Computed values

## LaYAgZn in P4mm
DFT-r2SCAN results
density of states within about 0.4 eV of the Fermi level: 0.858 states/eV per atom